Calculated properties

crystal  case  functional  remark  S 2p3/2 BE shift, initial-state part (reference: S bonded to 2 H in gas-phase H2S) [eV]
α-cristobalite SiO2(101) with 4.9 Q³ silanols/nm²  S atom (in FeHS; bonded to H and Fe; accepting an H bond from O) of the adsorbed product of the step O-Fe(C5H5)* + H2S → O-Fe(SH)* + CpH (earlier: FeCp2 binds at O-H and loses Cp as CpH), coverage 0.61 per nm²  r²SCAN ΔSCF on r²SCAN+rVV10 geometries  not checked against measurements; the product may have lower forms  -0.33